Q: What does HSE06 ΔSCF give for an Al atom (bonded to 1 O at 1.75 Å and 3 N at 1.90 to 1.93 Å; 0.8 Å into the Al0.25Ga0.75N from the interface at the metal face (0001) of Al0.25Ga0.75N) in a stack of SiO2 on polar Al0.25Ga0.75N surfaces (remark: atoms' shifts narrowly missed their lab check; one small model of the interface; the frozen core made Al's shifts 12% off in test molecules)?
A: The core-level Al 2p binding-energy shift (relative to the mean line inside the Al0.25Ga0.75N) is 0.01 eV.

Q: What does r2SCAN ΔSCF on HSE06 geometries give for an Al atom (bonded to 4 O at 1.77 to 1.81 Å; 5.6 Å into the amorphous Al2O3 from the interface) in a stack of amorphous Al2O3 on ZnO(11-20) (remark: atoms' shifts narrowly missed their lab check; one small model of the interface; the frozen core made Al's shifts 12% off in test molecules)?
A: The core-level Al 2p binding-energy shift (relative to the mean line inside the amorphous Al2O3) is 0.35 eV.

Task: estimate the HSE06 ΔSCF result for an Al atom (bonded to 3 O at 1.81 to 1.84 Å and 1 Hf at 2.90 Å; 1.6 Å from the defect's centre; 1.2 Å into the amorphous Al2O3 from the interface) at an O vacancy (charge 0; 0.5 Å into the amorphous Al2O3 from the interface) in a stack of amorphous HfO2/amorphous Al2O3 heterostructure (remark: atoms' shifts narrowly missed their lab check; one small model of the interface; the frozen core made Al's shifts 12% off in test molecules).
Answer: core-level Al 2p binding-energy shift (relative to the mean line inside the amorphous Al2O3 without the defect) -1.40 eV

Task: estimate the r2SCAN ΔSCF on HSE06 geometries result for an Al atom (bonded to 5 O at 1.79 to 2.07 Å; 2.0 Å from the defect's centre; 1.8 Å into the amorphous Al2O3 from the interface) at an O vacancy with added 2 H (charge +4; 0.1 Å into the amorphous InGaZn4O7 from the interface) in a stack of amorphous Al2O3 on amorphous InGaZn4O7 (remark: atoms' shifts narrowly missed their lab check; one small model of the interface; includes a wider rearrangement of the stack; the passivant doesn't stay bonded at the defect; the frozen core made Al's shifts 12% off in test molecules).
Answer: core-level Al 2p binding-energy shift (relative to the same atom without the defect) 1.93 eV

Task: estimate the r2SCAN ΔSCF result for an Al atom (bonded to 8 Ti at 2.85 to 3.13 Å and 1 Hf at 3.30 Å; 1.7 Å from the defect's centre; in the electrode's outer plane) at an O vacancy (1.8 Å into the amorphous HfO2 from the electrode's outer plane) in a stack of amorphous HfO2 between Ti3AlC(001) electrodes (remark: atoms' shifts narrowly missed their lab check; one small model of the interface; the stack's own moments are left out; the frozen core made Al's shifts 12% off in test molecules).
Answer: core-level Al 2p binding-energy shift (relative to the same atom without the defect) -0.42 eV

Q: What does HSE06 ΔSCF give for an Al atom (bonded to 3 O at 1.78 to 1.88 Å and 1 N at 1.89 Å; 3.5 Å from the defect's centre; 0.9 Å into the amorphous Al2O3 from the interface at the N face (000-1) of Al0.25Ga0.75N) at an O vacancy (charge +2; 2.9 Å into the amorphous Al2O3 from the interface at the N face (000-1) of Al0.25Ga0.75N) in a stack of Al2O3 on (0001)-oriented Al0.25Ga0.75N (remark: atoms' shifts narrowly missed their lab check; one small model of the interface; the glass has partly ordered; includes a wider rearrangement of the stack; atoms move off their sites; the frozen core made Al's shifts 12% off in test molecules; includes this model's interface dipole)?
A: The core-level Al 2p binding-energy shift (relative to the mean line inside the Al0.25Ga0.75N without the defect) is 2.51 eV.

Q: What does PBEsol ΔSCF on r2SCAN geometries give for a native Al interstitial (Al_{i}) in 2H-AlN (charge -1, atom: Al with 1 N at 1.80 Å and 5 Al at 2.18 to 2.59 Å, part of the defect) (remark: such values missed their lab check, which had only other elements)?
A: The core-level Al 2p binding-energy shift (relative to the perfect crystal) is -2.71 eV.

Task: estimate the r2SCAN ΔSCF result for a pair made of the H interstitial and a La-for-Al substitution (H_{i}–La_{Al}) in alpha-Al2O3 (charge -1, atom: Al with 1 H at 1.70 Å and 6 O at 1.85 to 2.20 Å, 1.7 Å from the defect) (remark: such values missed their lab check, which had only other elements).
Answer: core-level Al 2p binding-energy shift (relative to the perfect crystal) -0.55 eV, initial-state part of the Al 2p shift (relative to the perfect crystal) -0.34 eV and final-state (screening) part of the Al 2p shift (relative to the perfect crystal) -0.21 eV